Formula; Symmetry; Method; Result
K2O11Sb4; No. 12; DFT (r2SCAN); "hole mass (along b) 6.7 m_e; hole mass (at 29° from the normal to the ab plane) 11 m_e; hole mass (at 9° from [10−1]) 38 m_e"
Ag2Cl8NaTh; No. 10; r2SCAN+rVV10; "hole mass (along b) 1.0 m_e; hole mass (along [101]) 33 m_e"
C12H24Cl2CuN4O18Sr2; P-1; r2SCAN+rVV10; hole mass (along [1−10]) 19 m_e
Cl7KMo2O2; No. 15; r2SCAN+U+rVV10; "hole mass (at 7° from the normal to the ab plane) 6.7 m_e; hole mass (along b) 14 m_e; hole mass (at 7° from a) 23 m_e"
RaCa6O(PO4)4; R-3m; DFT (r2SCAN); hole mass (in the ab plane) 9.8 m_e
C12H14Cl2N2Sn; No. 14; r2SCAN+rVV10; "hole mass (at 21° from [10−1]) 6.8 m_e; hole mass (along b) 7.9 m_e; hole mass (at 8° from [101]) 9.2 m_e"
CaSe3Sn2; No. 164; r2SCAN+rVV10; "hole mass (in the ab plane) 0.18 m_e; hole mass (along c) 0.22 m_e"
Se4TeTi; No. 74; r2SCAN+rVV10; "hole mass (along c) 0.082 m_e; hole mass (along a) 0.17 m_e; hole mass (along b) 0.21 m_e"
Ba3Nb2O9V; No. 164; r2SCAN+U; "hole mass (in the ab plane) 1.5 m_e; hole mass (along c) 25 m_e"
Ag2Cl8CuPu; No. 2; r2SCAN+rVV10; "hole mass (at 2° from [1−10]) 0.91 m_e; hole mass (at 14° from the normal to the ab plane) 3.3 m_e; hole mass (at 14° from [110]) 7.7 m_e"
Fe4O7Rb2; No. 162; r2SCAN+U; hole mass (in the ab plane) 1.3 m_e
AlGaS3; No. 36; r2SCAN+rVV10; "hole mass (along b) 0.62 m_e; hole mass (along a) 2.1 m_e; hole mass (along c) 2.6 m_e"
Br6KLiTc; No. 163; r2SCAN+rVV10; "hole mass (in the ab plane) 17 m_e; hole mass (along c) 22 m_e"
CuFPbS; No. 129; DFT (r2SCAN); "hole mass (in the ab plane) 0.88 m_e; hole mass (along c) 46 m_e"
BaCuO3Y; No. 63; DFT (r2SCAN); "hole mass (along c) 1.6 m_e; hole mass (along a) 8.5 m_e; hole mass (along b) 14 m_e"
trichloroethane (C2H3Cl3); No. 62; r2SCAN+rVV10; "hole mass (along c) 1.7 m_e; hole mass (along b) 4.9 m_e; hole mass (along a) 15 m_e"
LuO6Sr2Ta; No. 14; DFT (r2SCAN); "hole mass (along b) 2.0 m_e; hole mass (at 14° from c) 2.3 m_e; hole mass (at 14° from the normal to the bc plane) 3.0 m_e"
TlMnO3; C2/c; r2SCAN+U; "hole mass (at 2° from c) 1.0 m_e; hole mass (along b) 1.9 m_e; hole mass (at 2° from the normal to the bc plane) 4.0 m_e"
MnS3Zr; No. 11; DFT (r2SCAN); "hole mass (at 4° from [10−1]) 1.9 m_e; hole mass (at 5° from [101]) 2.0 m_e; hole mass (along b) 2.1 m_e"
ordered Cs0.5Rb0.5TlF2; No. 10; DFT (r2SCAN); "hole mass (along b) 2.1 m_e; hole mass (at 2° from [10−1]) 3.2 m_e; hole mass (at 2° from [101]) 9.0 m_e"
AsAuOSe; No. 4; DFT (r2SCAN); "hole mass (along a) 0.77 m_e; hole mass (along b) 2.9 m_e"
AuLi5O4; No. 12; DFT (r2SCAN); "hole mass (at 6° from [101]) 1.7 m_e; hole mass (along b) 3.4 m_e; hole mass (at 6° from [10−1]) 6.1 m_e"
Li4NiNbO6; C2; r2SCAN+U; "hole mass (along b) 1.8 m_e; hole mass (at 18° from the normal to the ab plane) 2.4 m_e; hole mass (at 18° from a) 19 m_e"
BaPS4Tl; No. 11; r2SCAN+rVV10; "hole mass (along b) 0.44 m_e; hole mass (at 3° from a) 3.8 m_e; hole mass (at 3° from the normal to the ab plane) 12 m_e"
AsBiO3; No. 14; DFT (r2SCAN); "hole mass (at 4° from c) 1.0 m_e; hole mass (along b) 2.3 m_e; hole mass (at 4° from the normal to the bc plane) 5.0 m_e"
manganese hexafluorozirconate (MnZrF6); No. 148; r2SCAN+U; hole mass (in the ab plane) 16 m_e
AsCuO4; No. 82; DFT (r2SCAN); "hole mass (in the ab plane) 2.4 m_e; hole mass (along c) 5.3 m_e"
lithium chromate(V) (Li3CrO4); No. 7; r2SCAN+U; "hole mass (at 12° from [10−1]) 7.2 m_e; hole mass (at 20° from [101]) 23 m_e; hole mass (along b) 27 m_e"
MgSn2O3; Pnma; DFT (r2SCAN); "hole mass (along c) 0.33 m_e; hole mass (along a) 0.87 m_e; hole mass (along b) 3.1 m_e"
ZnVF6; C2/m; r2SCAN+U; "hole mass (at 21° from the normal to the ab plane) 14 m_e; hole mass (along b) 23 m_e; hole mass (along [10−1]) 32 m_e"
AgCu2PS4; No. 31; DFT (r2SCAN); "hole mass (along a) 0.62 m_e; hole mass (along b) 0.74 m_e; hole mass (along c) 1.5 m_e"
MnO5SiZn; No. 2; r2SCAN+U; "hole mass (at 9° from [111]) 2.6 m_e; hole mass (at 22° from a) 5.3 m_e; hole mass (at 13° from [1−11]) 8.3 m_e"